formula; symmetry; system; functional; remark; point-defect relaxation volume from a 180-site supercell calculation [Å3]; distance from the point-defect atom to the closest aluminum atom [Å]; O–vacancy-centre distance [Å]; Q_Bader(O), defect atom [e]
intermetallic Pt2Al3; P-3m1; O at an interstitial site neighboring a vacancy on the Al sublattice, Al(2d) vacancy; r2SCAN meta-GGA; only metastable, as the same atoms are lower as a pair; 3.3; 1.89; 2.14; -1.62